[PET-OMAD-S+D3(BJ) (machine-learned potential)] Ge2AsP (space group Cm), sheet, 1 layer: formation energy = 0.13 eV per atom
[r2SCAN+D3(BJ)] (100) Hf2 Pd1 surface (space group I4/mmm, #139), 9.8 Å film: work function = 3.69 eV